1. monoclinic hafnium dioxide [P2_1/c], Sn-on-Hf substitution, energetically preferred configuration in each charge state: DFT-HSE06 (remark: it may have changed its form; not checked against measurements) transition level above the valence band top at -2% biaxial strain in the (001) plane (0/-2) 4.841 eV